A (110)-oriented film of Zr2NbAg (about 7 Å thick) was studied in GGA-PBEsol, where its N(E) within ~0.2 eV of E_F equals 1.415 states/eV per atom.